DFT results

MACE-MPA-0+D3(BJ) (machine-learned potential) run on Mo₂SSe₃ [Pmc2₁] finished: atomic volume = 19.7 Å3/atom